gas-phase silylation Sc(Me-amd)Cp2 + SiH4 → Sc(Me-amd)(SiH3)Cp + CpH, Me-amd: N,N'-dimethylacetamidinate by ωB97M-V//ωB97X-D3(BJ) (remark: not checked against measurements) → ΔH_r(T = 298 K) 185.6 kJ mol⁻¹, Δ_rG(100 °C, 1 bar) 168.0 kJ mol⁻¹, Δ_rG(200 °C, 1 bar) 163.5 kJ mol⁻¹, Δ_rG(300 °C, 1 bar) 159.0 kJ mol⁻¹, Δ_rG(400 °C, 1 bar) 154.5 kJ mol⁻¹
a-InGaZnO4 (cooling rate 3 K/ps), O atom (bonded to 1 In, 1 Ga and 1 Zn; 3.52 Å from the defect) at interstitial H (charge +1; as a hydroxyl; nearest metals Ga at 2.4 Å, Zn at 2.5 Å, In at 2.9 Å, Zn at 3.0 Å and Ga at 3.3 Å) by r2SCAN meta-GGA (remark: such values missed their lab check; a learned potential made the glass) → ¹⁷O quadrupolar coupling constant C_Q 5.01 MHz, quadrupole asymmetry parameter η 0.21
breaking of the H–I bond of surface-bound HI, giving H* and I*, on Mo(321) predosed to 6.3 I per nm², 1.11 nm² surface supercell by r2SCAN+rVV10//rev-vdW-DF2 (remark: the same calculation in rev-vdW-DF2 missed its lab check on clean surfaces' barriers; the clean surface's value is doubtful) → difference in gas-referenced transition-state energy between the covered and clean surfaces (covered − clean) 0.46 eV
Al2Cu (space group I4/mcm, no. 140), Mn_Cu-F_i pair, θ-phase supercell with 96 lattice sites by r2SCAN meta-GGA → distance between the manganese and fluorine atoms in the most energetically favorable arrangement found 3.31 angstrom
BeO (space group P63mc), wurtzite structure, in shear on (10-10) along [-12-10], other stresses relaxed by RPBE → true shear stress τ at γ = 21% 24.1 GPa, true shear stress τ at γ = 24.5% 25.7 GPa, true shear stress τ at γ = 28% 26.5 GPa, true shear stress τ at γ = 31.5% 26.5 GPa, true shear stress τ at γ = 35% 25.7 GPa
amorphous In-Ga-Zn oxide (In:Ga:Zn = 5:1:6), In atom (with a share of the trapped electrons; neighbours O at 2.10, 2.32, 2.35, 2.39 and 2.47 Å; nearest metal Zn at 2.72 Å; 2.86 Å from the defect) at interstitial H (charge -1; as a hydroxyl; nearest metals Zn at 2.6 Å, In at 2.7 Å, Ga at 2.8 Å, In at 2.9 Å and In at 2.9 Å) by r2SCAN meta-GGA (remark: such values missed their lab check, which had only other elements; a learned potential made the glass; it may ionize in a larger cell; metals trap two of the electrons, and in HSE06 such forms are almost never as stable as charge +1) → nuclear quadrupole interaction constant C_Q(¹¹⁵In) -384 MHz, quadrupole asymmetry parameter η 0.07
bare, unpassivated (10-10) AlN, surface N atom (bonded to 4 Al; 0.1 Å below the adsorbate-free surface's top heavy atom) beside intact adsorbed Mo(CO)6, 1.08 nm⁻² coverage by r2SCAN on r2SCAN+rVV10 geometries (remark: a bond of the surface opens) → initial-state Bader charge of N (no core hole) -2.39 e, Bader charge of N with the core hole (hole charge included) -1.75 e
bare (110)-oriented tantalum surface, ordered monolayer of the phosphonic acid C7H9O3P (R-PO(OH)2 → RPO3H* + ½ H2, R = benzyl), areal density 3.72 nm⁻², 2-molecule supercell by BEEF-vdW on rev-vdW-DF2 geometries (remark: this kind of calculation missed its lab check; such changes were mostly too negative) → change in work function after coating (Δφ) -2.15 eV
rutile GeO2, (Ga_Ge + Si_Ge) complex, net charge 0, electron spin 1/2, roughly Cs local symmetry by PBEsol on HSE06 geometries → total spin population on the Ga atoms 0.00 electrons, total spin population on the Ge atoms -0.03 electrons, total spin population on the O atoms 1.04 electrons, total spin population on the Si atoms -0.01 electrons
Co (space group Fm-3m, no. 225), (501) facet, vicinal to (100), no surface reconstruction by RPBE on rescaled PBEsol geometries (remark: not checked against measurements) → surface energy γ 2.33 J/m2 [observed: Co (Fm-3m): mean surface energy 2.282 J/m² (high temperature, near melting point)]
excess fluorine atom in a-Ru80P20, averaged over structural models, half occupation of the deepest site at equilibrium with ideal-gas F2 by PBEsol on rescaled r2SCAN geometries (remark: not checked against measurements; a most stable site has a host atom moved to another place, and a lower one may have been missed; a learned potential made the glass) → log₁₀[p_gas(25 °C)/bar] -9.4, log₁₀[p_gas(100 °C)/bar] -5.9, log₁₀[p_gas(400 °C)/bar] 0.3
WO3 (space group P21/c, no. 14), Fe_i by DD-RSH-CAM (remark: a lower state may be missing; a less sure level; less sure for a partly filled d or f shell; an unsure finite-size correction; a charge may not be stable; this method missed its lab check) → charge-state transition level (+6/+3) referenced to the VBM 1.15 eV, charge-state transition level (+6/+3) under the CBM 2.71 eV
solid Y(C11H21Si2)3 (C11H21Si2 has SMILES C[Si](C)(C)c1cc[c-]([Si](C)(C)C)c1), molecular crystal, sp. gr. P21/c, Z(primitive) = 4 by rev-vdW-DF2 (remark: this method missed its lab check on differences between like compounds; this functional's sublimation energies depend on the pseudopotentials) → magnitude of the static lattice energy (vibrations neglected) 181.2 kJ mol⁻¹, sublimation enthalpy at 298 K, estimated as the static lattice energy magnitude minus 2RT 176.3 kJ mol⁻¹, crystal dissociation energy into unrelaxed monomers 191.4 kJ mol⁻¹, monomer relaxation energy E(optimized) − E(crystal geometry) -10.2 kJ mol⁻¹
amorphous In-Ga oxide (In:Ga = 2:1), O atom (bonded to 2 In and 1 Ga; 3.75 Å from the defect) at an O vacancy holding two H (charge 0; as two H on metals; the missing O was bonded to 2 In and 1 Ga; nearest metals Ga at 1.9 Å, In at 2.0 Å, In at 2.1 Å, In at 3.4 Å and In at 3.8 Å) by r2SCAN meta-GGA (remark: such values missed their lab check; a learned potential made the glass; the structure isn't a minimum in HSE06; includes a lasting rearrangement of the glass) → ¹⁷O quadrupolar coupling constant C_Q 4.33 MHz, quadrupole asymmetry parameter η 0.78
Pd2Al3 (space group P-3m1), (10-10) surface, D513 structure, 18.2 Å slab, cut between atomic planes 1.22 Å apart, with Al outermost on one side and Pd and Al on the other, reconstructed in a cell of 5.16 × 8.43 Å, on the side cut with Al outermost, for the outermost Al atom by r2SCAN meta-GGA → Bader charge 0.42 e, minimum Al-Al distance 2.574 angstrom
O vacancy near the interface of amorphous Al2O3 on cubic bixbyite In2O3(001), 4.1 Å into the amorphous Al2O3 from interface 2, at a site bonded to 3 Al, Fermi level at the VBM of bixbyite In2O3, against O2 molecules by HSE06 hybrid DFT (remark: one site in one model; not checked against measurements) → E_f (q = +1) 2.62 eV, E_f (q = 0) 6.46 eV